[PBE] In1 N4 Sc1 Y2 [I4/mmm], under biaxial strain of +1% in the (110) plane: strain energy = 2.927 meV per atom, average in-plane normal stress (+ tensile, − compressive) = 3.397 GPa
[PET-OMat-S (machine-learned potential)] Au1 Zn1 [Pm-3m], in the CuZn lattice: isotropic shear modulus μ (Hill approximation) = 68.26 GPa, E_Hill = 191.8 GPa, elastic stiffness c11 = 367.8 GPa, elastic stiffness c12 = 321.8 GPa, elastic stiffness c44 = 135.8 GPa, Hill-averaged Poisson ratio = 0.405
[PBE] Pt4 Sc1 Zr1 [F-43m]: volume = 17.7 Å³/atom
[PBE] O4 V1 Zr1 [Pmc2_1], spin polarisation off: calculated band gap E_g = 0.00 eV